First-principles data

Task: estimate the DFT (PBE) result for HfTaZr2Si4 (space group Pmmm).
Answer: density of electronic states g(E) within roughly 0.2 eV on either side of the Fermi level 0.495 states/eV per atom

Task: estimate the DFT (PBE) result for tetragonal HfSeN₂S (space group I-4m2).
Answer: density of electronic states g(E) within roughly 0.2 eV on either side of the Fermi level 0.544 states/eV per atom

Q: What does DFT (r2SCAN) give for rhombohedral RuBiO₃ (space group R3c)?
A: The density of electronic states g(E) within roughly 0.2 eV on either side of the Fermi level is 0.616 states/eV per atom.

Q: What does rSCAN give for A15 IrTi₃?
A: The density of electronic states g(E) within roughly 0.2 eV on either side of the Fermi level is 1.281 states/eV per atom.